DFT-LDA run on trigonal F1 P1 Ta1 [P3m1, trigonal] finished: lowest optical phonon at the zone centre (negative if imaginary) = 205.4 cm⁻¹
PET-MAD-S 1.6 (machine-learned potential) run on orthorhombic Ge1 Si3 [Pmc2₁, orthorhombic], shear strain of +2.25% between the [001] and [100] directions finished: lowest optical phonon at the zone centre (negative if imaginary) = 82.47 cm⁻¹
PET-MAD-S 1.6 (machine-learned potential) run on rhombohedral C1 Ge4 Pb1 Si4 [R3m, rhombohedral] finished: lowest optical phonon at the zone centre (negative if imaginary) = 27.75 cm⁻¹
PET-OMAD-S (machine-learned potential) run on orthorhombic Ge1 La1 Li1 P2 [Pmmm, orthorhombic] finished: lowest optical phonon at the zone centre (negative if imaginary) = 74.41 cm⁻¹
MACE-MPA-0 (machine-learned potential) run on trigonal Al3 Cu2 Ni1 [P-3m1, trigonal] finished: lowest optical phonon at the zone centre (negative if imaginary) = 101.6 cm⁻¹
PBE+D3(BJ) run on orthorhombic As1 O4 P1 [Pnma, orthorhombic], under biaxial strain of -2.4% in the (001) plane (remark: doubtful) finished: lowest optical phonon at the zone centre (negative if imaginary) = 15.17 cm⁻¹
MACE-MPA-0 (machine-learned potential) run on Ce2RuAlO6 [P4/mmm] finished: lowest optical phonon at the zone centre (negative if imaginary) = -223.6 cm⁻¹
PET-MAD-S 1.6+D3(BJ) (machine-learned potential) run on cubic perovskite CsCdF3 [Pm-3m], -1% uniaxial strain along [110] finished: lowest optical phonon at the zone centre (negative if imaginary) = 82.25 cm⁻¹
PET-OMat-S (machine-learned potential) run on tetragonal Cu1 Ga2 Mn1 [P4/mmm, tetragonal] finished: lowest optical phonon at the zone centre (negative if imaginary) = 96.46 cm⁻¹
DFT (PBE) run on tetragonal C1 N1 Ti2 [P4/mmm, tetragonal], -0.8% strain applied along the [100] axis finished: lowest optical phonon at the zone centre (negative if imaginary) = 287.0 cm⁻¹
PET-OMat-S (machine-learned potential) run on monoclinic Mg5 S4 Se1 [Cm, monoclinic] finished: lowest optical phonon at the zone centre (negative if imaginary) = 70.39 cm⁻¹
PBE+D3(BJ) run on hexagonal Au2 Li1 [P6/mmm, hexagonal] finished: lowest optical phonon at the zone centre (negative if imaginary) = -38.03 cm⁻¹
DFT (PBEsol) run on tetragonal F8 Na3 Pa1 [I4/mmm, tetragonal] finished: lowest optical phonon at the zone centre (negative if imaginary) = 49.50 cm⁻¹, mean electronic relative permittivity = 2.270, long-wavelength refractive index (mean over directions) = 1.507, birefringence (extraordinary less ordinary index) = -0.012
WC run on orthorhombic In1 Te1 [Pnnm, orthorhombic] finished: lowest optical phonon at the zone centre (negative if imaginary) = 22.95 cm⁻¹
DFT (PBE) run on CaCdZnS3 [P3m1] finished: lowest optical phonon at the zone centre (negative if imaginary) = 31.40 cm⁻¹, mean electronic relative permittivity = 5.240, long-wavelength refractive index (mean over directions) = 2.289
SevenNet-0 (machine-learned potential) run on orthorhombic Hf1 Nb2 O9 Pb3 [Cmmm, orthorhombic] finished: lowest optical phonon at the zone centre (negative if imaginary) = -84.98 cm⁻¹